Calculated properties

With r2SCAN, we obtain for Cl on O's site in amorphous InGaZnO4 of low density (5.53 g/cm³) (at an O site originally bonded to Ga at 1.81 Å, Ga at 1.90 Å, In at 2.14 Å) (remark: a learned potential made the glass; not checked against measurements; one site in one model) a reaction energy of filling the O vacancy (negative if favourable) (from ½Cl2, charge 0 when empty and +1 when filled, Fermi level at the conduction band minimum) of -2.21 eV and a reaction energy of filling the O vacancy (negative if favourable) (from ½Cl2, charge +2 when empty and +1 when filled, Fermi level at the conduction band minimum) of -1.51 eV.
Calculations on amorphous indium zinc oxide (2:1 In:Zn) with one O replaced by F (O site, originally CN = 4 with r(O–In) = 2.07, 2.15, 2.23, 2.52 Å) with HSE06 (remark: a learned potential made the glass; not checked against measurements; one site in one model) yield a reaction energy of filling the O vacancy (negative if favourable) (from ½F2, charge 0 when empty and +1 when filled, Fermi level at the conduction band minimum) of -4.23 eV and a reaction energy of filling the O vacancy (negative if favourable) (from ½F2, charge +2 when empty and +1 when filled, Fermi level at the conduction band minimum) of -4.50 eV.
Calculations on amorphous indium zinc oxide (1:3 In:Zn) with one O replaced by N (at an O site with original Zn–O bonds of 1.99 and 2.02 Å and In–O bonds of 2.13 and 2.30 Å) with HSE06 (remark: a learned potential made the glass; not checked against measurements, and a related check on crystals missed; one site in one model) yield a reaction energy of filling the O vacancy (negative if favourable) (from ½N2, charge 0 when empty and -1 when filled, Fermi level at the conduction band minimum) of 0.34 eV and a reaction energy of filling the O vacancy (negative if favourable) (from ½N2, charge +2 when empty and -1 when filled, Fermi level at the conduction band minimum) of 0.61 eV.
Calculations on Cl on O's site in amorphous In-Zn oxide (In:Zn = 1:1) (at an O site originally bonded to In at 2.08 Å, In at 2.09 Å, In at 2.26 Å, In at 2.33 Å) with r2SCAN (remark: a learned potential made the glass; not checked against measurements; one site in one model; includes a lasting rearrangement of the glass) yield a reaction energy of filling the O vacancy (negative if favourable) (from ½Cl2, charge +2 when empty and +1 when filled, Fermi level at the conduction band minimum) of -0.88 eV.